Simulation summary

| crystal | system | theory | remark | result |
|---|---|---|---|---|
| the reaction SiH3F* → SiH3* + F* on Co/Si-terminated CoSi2(110) | - | harmonic transition-state theory on rev-vdW-DF2 | this method missed its lab check on barriers; it probably has a faster way to split; only an estimate, as no saddle converged; a reactant or product has no intact minimum | log10 of the reverse rate coefficient in s⁻¹ per surface site at 300 °C, for unit coverages of the reacting species 5.7 |
| Langmuir–Hinshelwood reaction between N2H4* and Br* giving NH2NH* and HBr* on Mo/N-terminated beta-Mo2N(001) | - | harmonic transition-state theory on r2SCAN+rVV10//rev-vdW-DF2 | the same calculation in rev-vdW-DF2 missed its lab check on barriers; no saddle, and the path may rise further | log10 of the reverse rate coefficient in s⁻¹ per surface site at 300 °C, for unit coverages of the reacting species 11.8 |
| dissociation Si3H8* → SiH3SiHSiH3* + H* on the mixed Ru/Si-terminated RuSi(110) surface (CsCl structure) precovered with 6.2 CO per nm² | lateral cell area: 0.97 nm² | harmonic transition-state theory on optB88-vdW//rev-vdW-DF2 | the same calculation in rev-vdW-DF2 missed its lab check on clean surfaces' barriers; an adsorbed state may be short-lived; the barrier may be too high, as the path starts above the reactants' lowest state | log10 of the reverse rate coefficient in s⁻¹ per surface site at 300 °C, for unit coverages of the reacting species 4.7 |
| Al(CH3CH(CH2)CH3)3* + CuI* → Al(CH3CH(CH2)CH3)3I* + Cu* on Al/Cu-terminated η2-CuAl(001), axes b < c < a | - | harmonic transition-state theory on r2SCAN+rVV10//rev-vdW-DF2 | the same calculation in rev-vdW-DF2 missed its lab check on barriers; only an estimate, as no saddle converged | log10 of the reverse rate coefficient in s⁻¹ per surface site at 300 °C, for unit coverages of the reacting species 13.1 |
| dissociation of adsorbed H2O into adsorbed OH and H on O-precovered Ir(211) (9.1 O atoms per nm²) | lateral cell area: 1.09 nm² | harmonic transition-state theory on r2SCAN+rVV10//rev-vdW-DF2 | the same calculation in rev-vdW-DF2 missed its lab check on clean surfaces' barriers; the layer rearranges into a lower form than its reference; the layer rearranges into a higher form than its reference, and a lower one may exist; the layer has a lower arrangement that the search missed; the search may have missed a lower arrangement of the layer | log10 of the reverse rate coefficient in s⁻¹ per surface site at 300 °C, for unit coverages of the reacting species 6.7 |
| the reaction Si2H6* + Br* → SiH3SiH2* + HBr* on Si-terminated TaSi2(10-12) precovered with 7.9 Br per nm² | 1.53 nm² cell | harmonic transition-state theory on optB88-vdW//rev-vdW-DF2 | the same calculation in rev-vdW-DF2 missed its lab check on clean surfaces' barriers; the surface itself rearranges; an adsorbed state may be short-lived; the layer has a lower arrangement that the search missed; the barrier may be too high, as the path starts above the reactants' lowest state; the layer rearranges into a higher form than its reference, and a lower one may exist; may include a further rebuilding of the surface | log10 of the reverse rate coefficient in s⁻¹ per surface site at 300 °C, for unit coverages of the reacting species 1.8 |
| CH3C(CH2)(CH3)N* → CH3C(CH2)CH3* + N* on Si-terminated Mo3Si(110) with 14.8 Si/nm² preadsorbed | lateral cell area: 1.35 nm² | harmonic transition-state theory on rev-vdW-DF2 | this method missed its lab check on clean surfaces' barriers; the surface itself rearranges; the layer rearranges into a higher form than its reference, and a lower one may exist; an adsorbed state may be short-lived; the layer rearranges into a lower form than its reference; the layer has a lower arrangement that the search missed; the barrier may be too low, as DFT didn't follow the whole path | log10 of the reverse rate coefficient in s⁻¹ per surface site at 300 °C, for unit coverages of the reacting species 3.0 |
| CH3C* → CH3* + C* on the (101) facet of θ-CuAl2, Al/Cu-terminated | - | harmonic transition-state theory on RPBE//rev-vdW-DF2 | the surface itself rearranges; a lower minimum than the products' lies just after the saddle | log10 of the reverse rate coefficient in s⁻¹ per surface site at 300 °C, for unit coverages of the reacting species -2.1 |
| adsorbed OH splitting into H* and O* on the Ni/Si-terminated NiSi (111) facet precovered with 13.0 O per nm² | lateral cell area: 1.16 nm² | harmonic transition-state theory on optB88-vdW//rev-vdW-DF2 | the same calculation in rev-vdW-DF2 missed its lab check on clean surfaces' barriers; the surface itself rearranges; the layer rearranges into a lower form than its reference; an adsorbed state may be short-lived; the layer has a lower arrangement that the search missed; may include a further rebuilding of the surface; may be too fast, as any rise to the separated fragments isn't counted | log10 of the reverse rate coefficient in s⁻¹ per surface site at 300 °C, for unit coverages of the reacting species 3.1 |
| reaction Ru(EtCp)2* → Ru(cyclo[C(CHCH3)CHCHCHCH])(EtCp)* + H* on Ru(0001) | - | harmonic transition-state theory on RPBE//rev-vdW-DF2 | an adsorbate's ring lies on the surface, and has nearly left its metal | log10 of the reverse rate coefficient in s⁻¹ per surface site at 300 °C, for unit coverages of the reacting species -0.6 |
| elementary step Si3H8* → SiH3SiH2* + SiH3* over the Si termination of NiSi2(111) in the presence of preadsorbed chlorine (8.7 atoms/nm²) | lateral cell area: 1.15 nm² | harmonic transition-state theory on rev-vdW-DF2 | this method missed its lab check on clean surfaces' barriers; the surface itself rearranges; the layer rearranges into a higher form than its reference, and a lower one may exist; an adsorbed state may be short-lived; no saddle, and the path may rise further | log10 of the reverse rate coefficient in s⁻¹ per surface site at 300 °C, for unit coverages of the reacting species 4.2 |
| reaction Mo((CH3)3CN)2(N(CH3)2)2* → Mo(CH3C(CH2)(CH3)N)((CH3)3CN)(N(CH3)2)2* + H* on Si-terminated Mo5Si3(110) | - | harmonic transition-state theory on RPBE//rev-vdW-DF2 | the barrier may be too low, as DFT didn't follow the whole path | log10 of the reverse rate coefficient in s⁻¹ per surface site at 300 °C, for unit coverages of the reacting species 12.7; log₁₀ of the surface reaction probability per collision from the gas phase at 300 °C -25.1 |
| the reaction Rh(MeCp)* → Rh(cyclo[C(CH2)CHCHCHCH])* + H* on Rh(111) | - | harmonic transition-state theory on rev-vdW-DF2 | this method missed its lab check on barriers; an adsorbate's ring lies on the surface, and has nearly left its metal | log10 of the reverse rate coefficient in s⁻¹ per surface site at 300 °C, for unit coverages of the reacting species 4.2 |
| reaction MoCp2Cl2* + Al* → MoCp2Cl* + AlCl* on Mo(110) | - | harmonic transition-state theory on r2SCAN+rVV10//rev-vdW-DF2 | the same calculation in rev-vdW-DF2 missed its lab check on barriers; an adsorbate's ring lies on the surface, and has nearly left its metal; further bonds break past the saddle | log10 of the reverse rate coefficient in s⁻¹ per surface site at 300 °C, for unit coverages of the reacting species -16.0 |
| reaction Ti(CH3)2Cp2* → Ti(CH3)Cp2* + CH3* on Si/Ti-terminated Ti5Si3(0001) | - | harmonic transition-state theory on rev-vdW-DF2 | this method missed its lab check on barriers; the program warned about an electronic state; an adsorbate's ring lies on the surface, and has nearly left its metal | log10 of the reverse rate coefficient in s⁻¹ per surface site at 300 °C, for unit coverages of the reacting species -22.6 |
| Ru(C2H4)Cl(CO)3(a) → RuCl(CO)3(a) + C2H4(a), RuAl(110), Al/Ru termination | - | harmonic transition-state theory on RPBE//rev-vdW-DF2 | no saddle was found on the path | log10 of the reverse rate coefficient in s⁻¹ per surface site at 300 °C, for unit coverages of the reacting species 10.5 |
| reaction Al(CH3)* → Al* + CH3* on Al/Ir-terminated IrAl(110) precovered with 9.8 Al per nm² | lateral cell area: 1.02 nm² | harmonic transition-state theory on rev-vdW-DF2 | this method missed its lab check on clean surfaces' barriers; the search may have missed a lower arrangement of the layer | log10 of the reverse rate coefficient in s⁻¹ per surface site at 300 °C, for unit coverages of the reacting species 6.3 |
| the reaction Al(acac)(CH3)2* → Al(acac)(CH3)* + CH3* on Pt(111) | acac: acetylacetonate | harmonic transition-state theory on r2SCAN+rVV10//rev-vdW-DF2 | the same calculation in rev-vdW-DF2 missed its lab check on barriers | log10 of the reverse rate coefficient in s⁻¹ per surface site at 300 °C, for unit coverages of the reacting species -0.5; log₁₀ of the surface reaction probability per collision from the gas phase at 300 °C 0.0 |
| Al(acac)Cl2(ads) → AlCl2(ads) + acac(ads) on NiAl(100) with Al termination | acac: acetylacetonate | harmonic transition-state theory on optB88-vdW//rev-vdW-DF2 | the same calculation in rev-vdW-DF2 missed its lab check on barriers; DFT didn't follow the whole path | log10 of the reverse rate coefficient in s⁻¹ per surface site at 300 °C, for unit coverages of the reacting species 9.1; log₁₀ of the surface reaction probability per collision from the gas phase at 300 °C 0.0 |
| the reaction CpH* → (Cp)* + H* on Ni-terminated δ-Ni2Si(100) (axes b < a < c) precovered with 15.3 Si per nm² | 1.05 nm² cell | harmonic transition-state theory on r2SCAN+rVV10//rev-vdW-DF2 | the same calculation in rev-vdW-DF2 missed its lab check on clean surfaces' barriers; the surface itself rearranges | log10 of the reverse rate coefficient in s⁻¹ per surface site at 300 °C, for unit coverages of the reacting species 6.7 |
| reaction Ti(cyclo[CCHCHCHCH])Cl3* → TiCl3* + cyclo[CCHCHCHCH]* on Si/Ti-terminated C54-TiSi2(131) (axes a < b < c) | - | harmonic transition-state theory on rev-vdW-DF2 | this method missed its lab check on barriers; the saddle has no imaginary mode on a rigid slab; close to its periodic image, so may depend on the cell's size; the barrier may be too low, as DFT didn't follow the whole path; the saddle is mainly another motion than the bond's breaking | log10 of the reverse rate coefficient in s⁻¹ per surface site at 300 °C, for unit coverages of the reacting species -9.7 |
| SiH3CH3(ads) → SiH2CH3(ads) + H(ads) on Si-terminated RhSi(011), MnP structure with axes b < a < c, at an Rh precoverage of 20.2 nm⁻² | lateral cell area: 1.58 nm² | harmonic transition-state theory on optB88-vdW//rev-vdW-DF2 | the same calculation in rev-vdW-DF2 missed its lab check on clean surfaces' barriers; the saddle has no imaginary mode on a rigid slab; the saddle is mainly another motion than the bond's breaking; further bonds break past the saddle | log10 of the reverse rate coefficient in s⁻¹ per surface site at 300 °C, for unit coverages of the reacting species -4.5; log₁₀ of the surface reaction probability per collision from the gas phase at 300 °C 0.0 |
| Ta(CH3)2(NH2)Cl2* decomposition to Ta(CH3)2Cl2* and NH2* over the N-terminated (10-11) facet of epsilon-TaN | - | harmonic transition-state theory on rev-vdW-DF2 | this method missed its lab check on barriers | log10 of the reverse rate coefficient in s⁻¹ per surface site at 300 °C, for unit coverages of the reacting species 4.3 |
| the reaction Co(EtCp)2* → Co(cyclo[C(CHCH3)CHCHCHCH])(EtCp)* + H* on Co(0001) | - | harmonic transition-state theory on RPBE//rev-vdW-DF2 | an adsorbate's ring lies on the surface, and has nearly left its metal | log10 of the reverse rate coefficient in s⁻¹ per surface site at 300 °C, for unit coverages of the reacting species 10.6 |